Task: estimate the RPBE on r²SCAN+rVV10 geometries result for one Ca atom on free-standing graphene with a divacancy whose 4 rim atoms are replaced by O (remark: not checked against measurements).
Answer: penetration barrier through the sheet from the landing site 1.87 eV